DFT results

Calculations on Cs3TlIn2O6 (C2/m) with LDA (remark: doubtful: it includes the strain energy of another functional's geometry) yield an energy relative to the composition-weighted average of CsTlO₂ and CsInO₂ in their R3̄m forms of 0.902 meV/atom.